Within DFT (PBEsol), LaMo2Ge2C in P4/mmm is found to have a DOS near EF (about ±0.2 eV) of 0.518 states/eV per atom, a Hill-averaged shear modulus GH of 99.98 GPa, a modulus of elasticity (Hill average) of 250.7 GPa, a C11 of 380.1 GPa, a C12 of 82.74 GPa and a C13 of 86.99 GPa. Within DFT-LDA, NiFeMn₂ in Pmm2 (6 GPa) is found to have a DOS near EF (about ±0.2 eV) of 1.105 states/eV per atom and a mean Fermi speed of 2.327 10⁵ m/s. Within optPBE-vdW, GaY₂Sb₄ in P-4m2 is found to have a DOS near EF (about ±0.2 eV) of 0.423 states/eV per atom. Within DFT (PBEsol), NiRu₂ in P-62m is found to have a DOS near EF (about ±0.2 eV) of 1.147 states/eV per atom, a Hill-averaged shear modulus GH of 137.6 GPa, a modulus of elasticity (Hill average) of 359.3 GPa, a C11 of 504.8 GPa, a C12 of 217.2 GPa and a C13 of 193.3 GPa.